First-principles data

HfTi3O8 (Cm), -1.5% biaxial strain in the (100) plane
functional: GFN1-xTB (tight binding)
volume: 11.1 Å³ per atom

BiCs₃SbCl₉ (P3m1)
functional: PET-OMat-S (machine-learned potential)
volume: 36.7 Å³ per atom

Cu₆SbAsSe₈ (Amm2)
functional: r²SCAN
volume: 22.0 Å³ per atom

Hf₄CN₃ (Cmmm)
functional: PBEsol
volume: 11.6 Å³ per atom

LiTiCo6C2 (P4/mmm)
functional: PBEsol
volume: 10.2 Å³ per atom

barium iron niobium oxide Ba₂FeNbO₆ (Fm3̄m)
functional: PBEsol
volume: 13.1 Å³ per atom

barium bismuth tantalum oxide Ba₂BiTaO₆ (R3̄), +0.8% (0001) biaxial strain
functional: SevenNet-0+D3(BJ) (machine-learned potential)
volume: 16.1 Å³ per atom

RbBr₂F (P4/mmm)
functional: PBEsol
volume: 29.3 Å³ per atom